Computed values

Calculations on a neutral vacant Ge site (VGe) (site 2 of 6) in Ge$_3$C (P3m1) (32-atom cell, Ge-rich) with GGA-PBEsol (remark: doubtful: it includes the strain energy of another functional's geometry) yield an E$_{form}$ of 0.2 eV.
With optB86b-vdW, we obtain for neutral H at an interstitial site (H$_{i}$) in ThCr$_2$Si$_2$ (I4/mmm) (25-atom cell, from the pure elements) (remark: doubtful: it includes the strain energy of another functional's geometry) an E$_{form}$ of 0.3 eV.
With GGA-PBEsol, we obtain for a neutral vacant Al site (VAl) (site 6 of 6) in GaAl$_6$PAs$_6$ (P1) (28-atom cell, from the pure elements) an E$_{form}$ of 4.1 eV.
With r²SCAN, we obtain for a neutral vacant Pd site (VPd) in PtPdGeSi (Pmc2$_1$) (32-atom cell, from the pure elements) an E$_{form}$ of 1.7 eV.
With GGA-PBEsol, we obtain for a neutral vacant Si site (VSi) (next to 6 Co, 1 Cr and 6 Si) in CrCo$_3$Si$_4$ (R3) (32-atom cell, from the pure elements) an E$_{form}$ of 2.9 eV.
With MACE-MPA-0+D3(BJ) (machine-learned potential), we obtain for a neutral Sb antisite on the Te site (SbTe) (6-fold site) in antimony telluride (R$\bar{3}$m) (35-atom cell, Te-rich) an E$_{form}$ of 1.0 eV.
With MACE-MPA-0 (machine-learned potential), we obtain for a neutral Se vacancy (site 4 of 4) in WMo3Se8 (Pmm2) (24-atom cell, from the pure elements) (remark: doubtful: it includes the strain energy of another functional's geometry) an E$_{form}$ of 2.3 eV.
With revPBE+D3(BJ), we obtain for a neutral vacant Zn site (VZn) in ZnGePAs (R3m) (28-atom cell, from the pure elements) an E$_{form}$ of 2.4 eV.
Calculations on a neutral vacant Mo site (VMo) in IrMoO$_5$ (Amm2) (under +1.2% of biaxial strain in the (001) plane (on the ordered crystal's own axes), 28-atom cell, from the pure elements) with GGA-PBEsol yield an E$_{form}$ of 8.9 eV.
Calculations on the neutral Zn self-interstitial (Zn$_{i}$) in KZnP (P6$_3$/mmc) (under -1% of biaxial strain in the (0001) plane, 24-atom cell, from the pure elements) with vdW-DF-C09 yield an E$_{form}$ of 2.3 eV.
With GGA-PBEsol, we obtain for a neutral Mg vacancy in Mg3Pt2Al (Fd-3m) (24-atom cell, from the pure elements) (remark: doubtful) an E$_{form}$ of 2.0 eV.
With GGA-PBE, we obtain for a neutral vacant Pt site (VPt) in PtCuAl$_3$ (P3m1) (30-atom cell, from the pure elements) an E$_{form}$ of 3.1 eV.